HSE gives the Se_Si–V_Si pair in Si-I (charge +1, spin 1/2, about Cs symmetry, nucleus: Si with 4 Si at 2.34 to 2.38 Å, 5.92 Å from the atom with the most spin, mean of 2 alike) (remark: the isotropic part lacks core polarization) a principal ²⁹Si hyperfine value (smallest in size) of -14.6 MHz, a principal ²⁹Si hyperfine value (middle in size) of -14.8 MHz and a principal ²⁹Si hyperfine value (largest in size) of -24.6 MHz.